DFT results

According to r2SCAN, rhombohedral In$_{3}$Zr$_{9}$N$_{10}$ (R$\bar{3}$m, rhombohedral) has an elongation of the equilibrium shape of 1, a flatness of the equilibrium shape of 4.68, a share of the equilibrium shape on its main form of face of 72 %, a mean surface energy of the equilibrium shape of 0.68 J/m², a formation energy of a 5 nm particle of -1.493 eV per atom and a sphericity of the equilibrium shape of 0.62.

According to r2SCAN, orthorhombic La$_{6}$Ir$_{3}$O (Cmc2$_{1}$, orthorhombic) has an elongation of the equilibrium shape of 1.03, a flatness of the equilibrium shape of 1.15, a share of the equilibrium shape on its main form of face of 31 %, a mean surface energy of the equilibrium shape of 0.81 J/m², a formation energy of a 5 nm particle of -1.007 eV per atom and a sphericity of the equilibrium shape of 0.95.

At the r2SCAN level, InAl2F9 (P321) shows an elongation of the equilibrium shape of 1.05, a flatness of the equilibrium shape of 1, a share of the equilibrium shape on its main form of face of 28 %, a mean surface energy of the equilibrium shape of 0.94 J/m², a formation energy of a 5 nm particle of -3.397 eV per atom and a sphericity of the equilibrium shape of 0.97.

At the r2SCAN level, Magnéli phase V5O9 (P-1) shows an elongation of the equilibrium shape of 1.28, a flatness of the equilibrium shape of 1.04, a share of the equilibrium shape on its main form of face of 25 %, a mean surface energy of the equilibrium shape of 1.10 J/m², a formation energy of a 5 nm particle of -2.579 eV per atom and a sphericity of the equilibrium shape of 0.91.

According to r²SCAN+rVV10, tetragonal Cs$_{2}$HgSnSe$_{4}$ (P4$_{2}$/mcm, tetragonal) (remark: with most of the surface rearranged) has an elongation of the equilibrium shape of 1.46, a flatness of the equilibrium shape of 1, a mean surface energy of the equilibrium shape of 0.30 J/m², a formation energy of a 5 nm particle of -0.803 eV per atom and a sphericity of the equilibrium shape of 0.91.

At the r2SCAN level, rhombohedral Mn$_{2}$GaCr$_{3}$S$_{8}$ (R$\bar{3}$m, rhombohedral) (remark: with most of the surface rearranged) shows an elongation of the equilibrium shape of 1, a flatness of the equilibrium shape of 1.04, a mean surface energy of the equilibrium shape of 0.79 J/m² and a formation energy of a 5 nm particle of -0.920 eV per atom.

At the r2SCAN level, monoclinic Zr$_{9}$Be$_{8}$PbSi$_{8}$Bi (P2/m, monoclinic) shows an elongation of the equilibrium shape of 1.06, a flatness of the equilibrium shape of 7, a share of the equilibrium shape on its main form of face of 80 %, a mean surface energy of the equilibrium shape of 0.63 J/m², a formation energy of a 5 nm particle of -0.559 eV per atom and a sphericity of the equilibrium shape of 0.51.

According to r2SCAN, trigonal NiRu$_{3}$Os$_{6}$Cu$_{6}$Zn$_{2}$H$_{2}$ (P3m1, trigonal) has an elongation of the equilibrium shape of 1, a flatness of the equilibrium shape of 2.33, a share of the equilibrium shape on its main form of face of 54 %, a mean surface energy of the equilibrium shape of 1.57 J/m², a formation energy of a 5 nm particle of 0.199 eV per atom and a sphericity of the equilibrium shape of 0.79.